Crystal, Symmetry, System, Functional, Remark, Energy relative to the I212121 ordering [meV per atom]
SnSSe, "C2, #5", C2 ordering, LDA, doubtful: it includes the strain energy of another functional's geometry, 0.775